Computed values

Sc3NbCo4 (I4/mmm) by r2SCAN meta-GGA → bulk modulus B 125 GPa
K3O(NO2) (I4cm) by r2SCAN meta-GGA → E(VB) − E(VB−1) 0.03 eV